DFT results

Lu2 O5 Zr1 [Cmcm] / r2SCAN / formation energy -3.8 eV per atom
O12 Sc6 Se1 [R-3] / r2SCAN / K_0 184 GPa